Formula  Space group  Method  Result
CsFeO2  Pnma  hybrid DFT (HSE06)  calculated direct gap Eg^dir 4.82 eV; density 4.87 g cm⁻³; energy above the convex hull of competing phases -121 meV/atom
triclinic VN2O7  P-1  r²SCAN+U+rVV10  density 2.36 g cm⁻³; energy above the convex hull of competing phases 35 meV/atom